Computed values

AlInO3 in R3c, neutral Al vacancy, 40-atom cell
functional: PBE+D3(BJ)
net magnetic moment of the simulation cell (spin only): 3 μB
largest single-site spin moment (m_max): 0.364 μB

Na4Cl3Br in Immm, point defect Mg_Na (site 1 of 3), doped with 25% magnesium and biaxially strained by -0.75% in the (100) plane
functional: GGA-PBE
remark: doubtful
net magnetic moment of the simulation cell (spin only): 0.150 μB
largest single-site spin moment (m_max): 0.033 μB

GaAlN2 in P3m1, point defect Va_Ga (q = 0), 36 atoms per supercell
functional: GGA-PBEsol
remark: doubtful: the moment doesn't fit the electron count, so bands are partly filled on this k-mesh
net magnetic moment of the simulation cell (spin only): 2.121 μB
largest single-site spin moment (m_max): 0.396 μB

InN, point defect N_i (q = 0), 36 atoms per supercell
functional: LDA
remark: doubtful: the moment doesn't fit the electron count, so bands are partly filled on this k-mesh
net magnetic moment of the simulation cell (spin only): 1.542 μB
largest single-site spin moment (m_max): 0.653 μB

NaLiBa2As2 in P-62m, point defect Se_As (next to 6 Ba and 3 Na), 1 in every 12 substituted
functional: GGA-PBE
remark: doubtful: the moment doesn't fit the electron count, so bands are partly filled on this k-mesh
net magnetic moment of the simulation cell (spin only): 0.555 μB
largest single-site spin moment (m_max): 0.007 μB

InAl3O6 in R3, point defect Va_Al (q = 0) (site 1 of 3), 40 atoms per supercell
functional: PBE+rVV10L
net magnetic moment of the simulation cell (spin only): 3 μB
largest single-site spin moment (m_max): 0.336 μB

Y2Sc2AlN5 in R3m, point defect C_N (next to 3 Al and 3 Y), dopant: C, 20%
functional: GGA-PBE
remark: doubtful: the moment doesn't fit the electron count, so bands are partly filled on this k-mesh
net magnetic moment of the simulation cell (spin only): 0.671 μB
largest single-site spin moment (m_max): 0.392 μB

Na3VO4 in I-42m, point defect Ti_V, 1 in every 4 substituted
functional: r²SCAN
net magnetic moment of the simulation cell (spin only): 1 μB
largest single-site spin moment (m_max): 0.220 μB